Calculated properties

[LAK] ordered LiTa0.5Nb0.5O3 (space group R-3, no. 148): CBM effective mass = 0.67 m0
[DFT (r2SCAN)] Cs2AgBiBr6 double perovskite: CBM effective mass = 0.29 m0
[DFT (PBEsol)] ordered In0.25Ga0.75P (space group Cm, no. 8): CBM effective mass = 0.11 m0
[optB88-vdW] anhydrite II (CaSO4), biaxial ε_∥ = +1%, (100) plane: CBM effective mass = 0.52 m0
[WC] SnSi2C3 (space group Cm, no. 8): CBM effective mass = 0.30 m0
[DFT (PBE)] ordered YSc0.5In0.5N2 (space group I4/mmm, no. 139): CBM effective mass = 0.12 m0
[DFT (PBEsol)] ordered PbHf0.5Ti0.5O3 (space group P4/mmm, no. 123) (remark: doubtful): CBM effective mass = 0.72 m0
[rev-vdW-DF2] PbTiO3 (lead titanium oxide) (space group Pm-3m, no. 221), fixed PbSnO3 cell (remark: doubtful): CBM effective mass = 0.73 m0
[DFT (PBEsol)] ordered Ge0.5Si0.5O2 (space group P21, no. 4), biaxial ε_∥ = +0.8%, (001) plane: CBM effective mass = 0.57 m0
[SCAN] ordered ZnSe0.5Te0.5 (space group Pm, no. 6): CBM effective mass = 0.11 m0
[DFT-LDA] ordered Mg0.375Zn0.625O (space group Imm2, no. 44): CBM effective mass = 0.23 m0
[DFT (PBEsol)] Pb2HfSnO6 (lead hafnium tin oxide) (space group P4/mmm, no. 123), at a pressure of 5 GPa: CBM effective mass = 0.27 m0
[DFT (PBE)] ordered Mg0.6Zn0.4O (space group R-3m, no. 166): CBM effective mass = 0.30 m0
[DFT (PBE)] GeZn2O3 (space group P63mc, no. 186): CBM effective mass = 0.29 m0
[r²SCAN+rVV10] In6AlN7 (indium aluminum nitride) (space group C2/m, no. 12): CBM effective mass = 0.12 m0
[WC] LaScO3 (lanthanum scandium oxide) (space group C2/m, no. 12), at a pressure of 12 GPa: CBM effective mass = 1.36 m0
[DFT (PBEsol)] Y2Zr2O7 (space group Fd-3m): CBM effective mass = 0.70 m0
[DFT-LDA] Cu2SnWO6 (copper tin tungsten oxide) (space group R-3, no. 148): CBM effective mass = 0.91 m0
[PBE+D3(BJ)] Mg2AsI (space group R3m, no. 160): CBM effective mass = 0.16 m0
[PBE+D3(BJ)] LuAgPF (space group R3m): CBM effective mass = 1.10 m0
[DFT (PBEsol)] BaCaYPO6 (space group F-43m, no. 216): CBM effective mass = 0.91 m0
[DFT (r2SCAN)] YAl5N6 (space group P-3m1): CBM effective mass = 0.57 m0
[DFT (PBE)] Ge2HfTiO6 (space group I4mm), at 6 GPa: CBM effective mass = 0.42 m0
[PBE+D3(BJ)] Zn2STe (space group P3m1), -1.5% biaxial strain in the (11-20) plane (remark: doubtful: the gap is so narrow that the bands may be inverted): CBM effective mass = 0.15 m0
[DFT (r2SCAN)] KH2N (space group P42/ncm, no. 138): CBM effective mass = 0.42 m0
[DFT-LDA] HfZrS4 (space group P-3m1), -2.4% uniaxial strain along [1-100]: CBM effective mass = 0.46 m0
[vdW-DF-cx] ordered SnHf0.5Zr0.5O3 (space group P4/mmm, no. 123) (remark: doubtful): CBM effective mass = 0.25 m0
[DFT (PBE)] ordered Ba0.5Sr0.5TiO3 (space group I4mm, no. 107), biaxial ε_∥ = +2.4%, (001) plane: CBM effective mass = 0.62 m0
[DFT (r2SCAN)] defect chalcopyrite ZnGa2S4, biaxial ε_∥ = -1%, (001) plane: CBM effective mass = 0.25 m0
[DFT (PBEsol)] Mg3AlGaO6 (space group R3m): CBM effective mass = 0.33 m0
[DFT (PBE)] ordered Hf0.4Zr0.6O2 (space group R-3m, no. 166), [0001] axis strained uniaxially by -1%: CBM effective mass = 0.93 m0
[DFT-LDA] double perovskite Ba2YNbO6, +2% biaxial strain in (111), no Poisson relaxation (remark: doubtful: the result may have an error that comes from the set-up or the analysis): CBM effective mass = 0.67 m0